Computed values

At the HSE06 level, Mg3ZnSe4 in Amm2 (remark: doubtful: it includes the strain energy of another functional's geometry) shows a ΔH_mix relative to MgSe (P42/mnm) and ZnSe (P42/mnm) of 8.376 meV/atom.